Sn2Cr [Fddd]; PBE (remark: not the ground state); magnetization M: 0.44 Bohr magnetons per atom
MnCoFe3Ni3 [P-4m2], on the lattice of MnCoPt3Ni3; PBEsol (remark: doubtful); magnetization M: 1.87 Bohr magnetons per atom
Co2Cu2Ru [I4/mmm], lattice parameters set to RuRh2Co2 values; PBEsol; magnetization M: 0.66 Bohr magnetons per atom
NiFe2 [P-3m1], biaxial ε_∥ = +0.75%, (10-10) plane; revPBE; magnetization M: 1.91 Bohr magnetons per atom
NbFeS4 [P-6m2], FM ordering; PBE+D3(BJ); magnetization M: 0.25 Bohr magnetons per atom
VCa2Na3O6 [Fddd]; r²SCAN; magnetization M: 0.00 Bohr magnetons per atom
Mn4WVHf2 [R-3m]; LDA; magnetization M: 0.00 Bohr magnetons per atom
MnI2 [C2/m], +1.6% uniaxial strain along [010], other dimensions held; LDA; magnetization M: 0.00 Bohr magnetons per atom
CoTi4Ge7 [I-4m2]; PBE; magnetization M: 0.00 Bohr magnetons per atom
Co3Fe [P4/mmm], (001)-plane biaxial strain: +2%, cell clamped out of plane; PBEsol; magnetization M: 1.85 Bohr magnetons per atom
CuRh [Pmma], +2.4% [010] uniaxial strain; PBEsol; magnetization M: 0.38 Bohr magnetons per atom
L12 PtNi3; PW91; magnetization M: 0.62 Bohr magnetons per atom [observed: saturation moment per atom 0.38 μB (Cu3Au type (L1_2), ordered, annealed, ordered; extrapolated to 0 K)]